Calculated properties

| formula | space group | case | theory | remark | result |
|---|---|---|---|---|---|
| tetragonal perovskite BaTiO3 | - | Be incorporated on the Ti sublattice, under the most favourable growth conditions for the dopant, Δμ_Be = -4.85 eV and Δμ_Ti = -8.88 eV relative to the elemental phases | r2SCAN with HSE06 band edges | the perfect host is probably unstable at 0 K; not checked against measurements | formation energy in the +2 charge state with the Fermi level at the valence band maximum 1.23 eV; formation energy in the +1 charge state with the Fermi level at the valence band maximum 1.93 eV; formation energy in the -2 charge state with the Fermi level at the valence band maximum 4.70 eV; defect formation enthalpy with the Fermi energy at midgap 1.39 eV |
| thermal ALD of ScSi on Sc/Si-terminated ScSi(010) (axes c < a < b) from Sc(N(CH3)2)3, then Si2H6 | - | doses: 10 Pa for 2 s then 100 Pa for 10 s, with 5 s purges | a mean-field microkinetic model on r2SCAN+rVV10//rev-vdW-DF2 (worse than guessing on published processes) | this model missed its lab check; the model has no silicide that is richer in Si; growth from the precursor alone may be false; the model has no sink for the precursor's carbon, so any that stays limits growth; saturation is unsure, as dense layers rebuild the surface; no growth of ScSi, with solid SiC favoured; that may be false, as this functional puts deposition too far uphill | net growth per cycle of scandium at a deposition temperature of 100 °C 0.00 atoms/nm²; net growth per cycle of scandium at a deposition temperature of 200 °C 0.00 atoms/nm²; net growth per cycle of scandium at a deposition temperature of 400 °C 0.013 atoms/nm² |
| amorphous 1:3:6 indium-gallium-zinc oxide | - | In atom (bonded to 5 O; 2.68 Å from the defect) at two interstitial H from a split H2 (charge 0; as one H on metal and a hydroxyl; the metals nearest to either H are Zn at 1.7 Å, Zn at 1.8 Å, Ga at 2.3 Å, Zn at 2.5 Å and In at 2.7 Å) | DFT (r2SCAN) | not checked against measurements; a learned potential made the glass; with the core hole its sign may differ | In 1s binding energy shift without final-state effects, relative to the In average in the defect-free film -0.10 eV; initial-state In 1s core-level binding energy shift relative to the same atom in the defect-free structure 0.34 eV |
| amorphous In-Ga mixed oxide with a molar In-to-Ga ratio of 1:2 | - | In atom (with a share of the trapped electrons; neighbours O at 2.10, 2.10 and 2.14 Å; nearest metal Ga at 2.54 Å; 4.96 Å from the defect) at interstitial H (charge -1; as a hydroxyl; nearest metals Ga at 2.4 Å, Ga at 2.4 Å, Ga at 2.5 Å, In at 2.6 Å and Ga at 3.1 Å) | HSE06 on r2SCAN geometries | such values missed their lab check, which had only other elements; a learned potential made the glass; metals trap two of the electrons, and in HSE06 such forms are almost never as stable as charge +1; includes a lasting rearrangement of the glass | ¹¹⁵In NQCC (C_Q) -337 MHz; EFG asymmetry parameter η 0.74 |
| bilayer of H-MoSTe (S-Mo-Te from the bottom) sliding from AbA BcB to AbA CaC stacking | - | stacking listed bottom to top, anions in uppercase | optB86b-vdW | not checked against measurements | lattice constant (fixed at the monolayer value) 3.339 Å |
| MoSi2 | No. 139 | Ir incorporated on the Si sublattice, chemical potentials bounded by the elemental phases or spontaneous vacancy formation, competing compounds not considered | DFT (r2SCAN) | not checked against measurements; may not be converged with the cell's size | heat of solution of bulk iridium at the Mo-rich limit 2.48 eV; heat of solution of bulk iridium at the Si-rich limit 3.18 eV |
| substitutional Ir at a site 3.9 Å below the Pd(100) surface | - | - | rev-vdW-DF2 | this method missed its lab check on pure metals | Ir_Pd defect formation energy with chemical potentials from solid Ir and solid Pd 0.32 eV |
| Mo | No. 229 | I bound to a monovacancy, exposed to HI and H2 at 1 bar each, equilibrium vacancy population, compound formation suppressed | DFT (r2SCAN) | not checked against measurements | log10 of the equilibrium concentration of dissolved I in atoms per host atom at 100 °C -55.2; log10 of the equilibrium concentration of dissolved I in atoms per host atom at 400 °C -33.0; log10 of the equilibrium concentration of dissolved I in atoms per host atom at 800 °C -22.6 |
| tetragonal P42/nmc Hf0.5Zr0.5O2 (100) film sandwiched between Ni(001) electrodes under short-circuit conditions | - | 8 cation planes thick, ordered alloy, clamped to the polar phase's lattice, pseudocubic indices, fourfold axis in the plane along the polar phase's long axis, fcc Ni strained to fit the film, abrupt single-domain model | HSE06 band edges on the r2SCAN+rVV10 line-up | this method missed its lab check | mean electron SBH of the two contacts 1.65 eV; two-interface average hole barrier Φh 4.34 eV |
| 2H-MoSe2 | - | Bi incorporated on the Se sublattice | r2SCAN+rVV10 with HSE06 band edges | this method missed its lab check on levels | ZPL energy for electron capture by the 0 charge state 1.08 eV; Franck–Condon shift for electron capture at charge 0 0.06 eV; FWHM at 300 K of the luminescence from electron capture by a centre of charge 0 0.13 eV |
| an O vacancy near the interface of GeO2 on Ge(110) | - | 0.6 Å into the amorphous GeO2 from interface 1, at a site bonded to 2 Ge | hybrid DFT (HSE06) | one site in one model; one charge is only metastable; this method missed its lab check; includes rebonding | energy level above the valence band of germanium for a vertical change of charge state from +1 to 0 0.26 eV; Franck-Condon shift in the final state of the +1 → 0 charge transition 1.11 eV; mass-weighted displacement ΔQ between charge states +1 and 0 21.4 amu^½ Å |
| the reaction N2H4* → 2 NH2* on Ru(0001) precovered with 1.3 cod per nm² | - | 1.59 nm² cell, cod: 1,5-cyclooctadiene | r2SCAN+rVV10//rev-vdW-DF2 | not checked against measurements | reaction energy at infinite separation of the adsorbed species -1.91 eV |
| Pb2ZrTiO6 | No. 160 | Fe incorporated on the Ti sublattice | DD-RSH-CAM | a charge may not be stable; this method missed its lab check on levels | ZPL energy for electron capture by the 0 charge state 3.99 eV; Franck–Condon shift for electron capture at charge 0 1.25 eV; average phonon energy ⟨ħω⟩ for electron trapping at a defect of charge 0 41 meV; classical barrier for nonradiative electron capture in the 0 charge state 1.51 eV; emission peak energy for radiative electron capture in charge state 0 2.75 eV; FWHM at 300 K of the luminescence from electron capture by a centre of charge 0 0.66 eV |
| rock salt-type AlN:Li,Hf (2.08% Li, 4.17% Hf, relative to all cations) | - | cell and ions relaxed to zero stress, single Al45Hf2LiN48 SQS cell | r2SCAN+rVV10 | not checked against measurements | lattice parameter a 4.070 Å |
| amorphous Si2N2O with one added Ir atom | - | q = +2, EF = Eg/2 above the VBM, average of the lowest-energy sites of all cells | DFT (r2SCAN) | not checked against measurements; a learned potential made the glass; the guest binds to a flaw of the glass in some cells | solution energy referenced to bulk Ir 5.86 eV; solution energy referenced to the isolated Ir atom -1.24 eV |
| outward H diffusion at Ti5Si3(0001) (Si/Ti termination) | - | θ_H = 2.1 atoms/nm², lowest minimum 2.15–4.3 Å deep → lowest subsurface minimum ≤ 2.15 Å deep, tunneling excluded | rev-vdW-DF2 + harmonic transition-state theory | not checked against measurements | log₁₀(k/s⁻¹) at 200 °C 7.9; log₁₀(k/s⁻¹) at 300 °C 8.8; log₁₀(k/s⁻¹) at 400 °C 9.4 |
| Pd_Ti in a-Ti42C17N41 | - | site-averaged | RPBE on r2SCAN geometries | not checked against measurements; a learned potential made the glass; some hops differ from the host atom's; only 1 site gave a value; sites were chosen for an easy hop of the host's atom | Eb(solute–V_Ti), neighbouring pair, positive for attraction 0.70 eV |
| H-terminated Ge(111) (one H per surface Ge atom) | - | etch step (*Ge)2Ge(OH)2 + H2O(g) → (*Ge)Ge(OH)3 + *GeH (H2O breaking the Ge-Ge back bond; once the site has reacted with 1 H2O), cell area 1.25 nm² | transition-state theory on rev-vdW-DF2//r2SCAN+rVV10 | r2SCAN+rVV10 missed its lab check on barriers | log base 10 of the number of barrier crossings per second per open site from the gas at 25 °C and 1 Torr -14.7; log base 10 of the number of barrier crossings per second per open site from the gas at 250 °C and 1 Torr -7.5; log base 10 of the number of barrier crossings per second per open site from the gas at 600 °C and 1 Torr -3.6; log10(k/s⁻¹) for barrier crossing from the adsorbed state at 25 °C -11.0; log10(k/s⁻¹) for barrier crossing from the adsorbed state at 250 °C -1.0; log10(k/s⁻¹) for barrier crossing from the adsorbed state at 600 °C 4.4 |
| SiHF3 adsorbed on Si-terminated ZrSi2(021) (axes c < a < b) | - | - | rev-vdW-DF2 | - | ΔZPVE on adsorption 0.02 eV; Bader charge on the adsorbate (net) -0.06 e; change in work function due to adsorption of one adsorbate per 0.92 nm² 0.08 eV; highest-frequency harmonic mode of the adsorbate 2299 1/cm |
| bare GaN (10-10) slab subjected to +1.5% in-plane strain | - | reaction NH3(g) → NH2* + H* (dissociative adsorption; NH2 goes to the Ga atom and H to the N atom) at two bonded surface atoms (bare Ga and bare N), 1.35 nm² supercell | RPBE//r2SCAN+rVV10 | not checked against measurements | adsorption energy before reaction (negative if bound) -1.01 eV; reaction energy ΔE, separated reactants → product -1.36 eV |
| clean Pt(111) | - | ordered monolayer of the phosphonic acid C6H2F5O3P (R-PO(OH)2 → RPO3H* + ½ H2, R = pentafluorophenyl) | BEEF-vdW on rev-vdW-DF2 geometries | not checked against measurements; a small difference, which magnifies errors; at one density or more, includes a rearrangement of the surface | ΔE per added molecule (3.00 → 3.75 molecules/nm², ΔE < 0 favorable) -1.5 eV; ΔE per added molecule (3.75 → 4.28 molecules/nm², ΔE < 0 favorable) 1.3 eV |
| reaction Ru(tmm)(CO)3* → Ru(CO)3* + tmm* on Al-terminated RuAl(100) precovered with 14.9 Al per nm² | - | 1.61 nm² cell, tmm: trimethylenemethane | RPBE//rev-vdW-DF2 | the barrier may be far too high, as the path may not begin at the reactant's lowest pose; the surface itself rearranges; the layer is metastable; the path may rise further; only an estimate, as no saddle converged | ETS relative to the gas-phase reactant 1.15 eV |
| α-cristobalite SiO2(101) terminated by 4.9 non-geminal single silanol groups per nm² | - | reaction O-WCl4* + H2S → O-WCl3(SH)* + HCl (co-reactant's ligand exchange; following O-H* + WCl5 → O-WCl4* + HCl; the grafted W is bonded to one O and one OH of the surface), 1.63 nm² supercell | rev-vdW-DF2//r2SCAN+rVV10 | not checked against measurements | adsorption energy before reaction (negative if bound) -0.83 eV; ΔE_rxn from the separated reactants to the separated products 0.02 eV; overall reaction energy at the best site found, separated reactants to separated products -0.13 eV; reaction energy to the adsorbed product state, referenced to the separated reactants, before desorption -0.10 eV; desorption energy of the gaseous product 0.12 eV |
| O-deficient, Y-doped monoclinic Hf0.25Zr0.75O2 (P21/c), 6.25% of cation sites holding Y and 1.56% of O sites empty for charge neutrality | - | cell and ions relaxed to zero stress, single Zr23Hf7Y2O63 SQS cell | DFT (LDA) | - | direction-averaged clamped-strain static permittivity 18.5; smallest principal static relative permittivity, strain-clamped 15.7; ε2^S (static, ε1^S ≤ ε2^S ≤ ε3^S, principal values) 19.1; largest eigenvalue of the static dielectric tensor at fixed strain 20.8 |
| bare Re(0001) | - | ordered monolayer of the carboxylic acid C13H26O2 (R-COOH → RCOO* + ½ H2, R = dodecyl), 4.36 molecules per nm², 2 per cell | rev-vdW-DF2 | this kind of calculation missed its lab check; such changes were mostly too negative | ΔΦ -1.73 eV |
| amorphous La2O3 with one added Ga atom | - | averaged over the lowest-energy site in each cell | PBEsol on r2SCAN geometries | not checked against measurements; a learned potential made the glass; charge or spin leaves the guest in some cells; this method may prefer other sites; a charge between them is left out, as it didn't stay on the guest | transition level ε(3+/+) measured from the VBM 2.31 eV |
| reaction Ir(cod)(Cp)* → Ir(Cp)* + cod* on Ir(111) precovered with 7.4 O per nm² | - | 1.61 nm² cell, cod: 1,5-cyclooctadiene | optB88-vdW//rev-vdW-DF2 | the same calculation in rev-vdW-DF2 missed its lab check on clean surfaces' barriers; DFT didn't follow the whole path; the clean surface's value is doubtful | ETS(covered) − ETS(clean), both relative to the gas phase -0.91 eV |
| Ni(iPr-dad)2 adsorbed on Al/Ni-terminated NiAl(110) precovered with 7.3 CH3 per nm² | - | 1.64 nm² cell, iPr-dad: 1,4-diisopropyl-1,4-diazabutadiene | rev-vdW-DF2 | this method missed its lab check on clean surfaces | energy of adsorption (negative = exothermic) -0.75 eV; ΔE_ads relative to the clean surface (positive = weaker adsorption) 0.41 eV |
| second transition state in the aqueous cleavage of the B-O bond of B(OH)2-OSi(OH)3 (a cluster model of borosilicate glass) by acid hydrolysis with H3O⁺ | - | 6 further explicit waters, etchant at 1 mol/L, associative path; at this point: 2 H transfers | ωB97M-V/SMD//B3LYP-D4 | - | bond order (Wiberg) of the B–O linkage to the departing fragment 0.64; IAO net charge q(B) of the central atom 0.90 e; IAO charge q(O) of the leaving atom -0.80 e |
| amorphous 2:1:3 indium-gallium-zinc oxide | - | In atom (bonded to 6 O at 2.06 to 2.54 Å), pristine structure from quench run 3 | DFT (r2SCAN) | such values missed their lab check, which had only other elements; a learned potential made the glass | ¹¹⁵In NQCC (C_Q) 349 MHz; EFG asymmetry parameter η 0.47 |
| the reaction SiCl2CH3* → CH3* + SiCl2* on W(110) | - | - | harmonic transition-state theory on r2SCAN+rVV10//rev-vdW-DF2 | the same calculation in rev-vdW-DF2 missed its lab check on barriers; only an estimate, as no saddle converged; further bonds break past the saddle | log10 k_fwd (s⁻¹) at 200 °C 2.3; log10 k_fwd (s⁻¹) at 300 °C 4.2; log10 k_fwd (s⁻¹) at 400 °C 5.5; log10 of the reverse rate constant in s⁻¹ at 300 °C, per site at unit coverages 2.3 |
| c-Si | - | pair made of substitutional Te and substitutional Bi, energetically preferred configuration in each charge state | hybrid DFT (HSE06) | - | lowest eigenvalue of the elastic dipole tensor in charge state +1, with the Fermi level at the VBM (positive for lattice expansion) 14.3 eV; intermediate principal value of the elastic dipole tensor (positive = expansive) for charge state +1, Fermi level at the VBM 14.3 eV; P1 in the +1 charge state for EF = Ev (elastic dipole principal values ordered P1 ≥ P2 ≥ P3, positive for dilatation of the crystal) 19.7 eV |